crystal & system & method & remark & electron affinity from the bulk CBM at the positive polar surface [eV] & E_vac − E_CBM(bulk) at the negative polar face [eV] \\
\hline
(0001) slab in vacuum with 6 cation layers cleaved from bulk wurtzite GaN (space group P6_3mc) & 2×2 cell (35 Å²), adsorbed ion pairs at 3 per cell, Cl⁻ on the positive face, H⁺ on the negative face & one-shot HSE06 on r2SCAN+rVV10 orbitals and geometries & not checked against measurements; sensitive to the arrangement of H; the k-mesh can miss a band edge & 5.36 & 1.66 \\